DFT results

formula, space group, case, theory, result
cristobalite-type BAsO₄, -, at 2.5 GPa, LDA, conduction-band effective mass 0.63 m0
cubic AgZnSb, F4̄3m, -, revTPSS, density of electronic states g(E) within roughly 0.2 eV on either side of the Fermi level 0.297 states/eV per atom; mean Fermi speed 10.01 10⁵ m/s